Calculated properties

With r²SCAN, we obtain for LiAlSeBr2 in C222 a magnetization M of 0.00 μ_B/atom.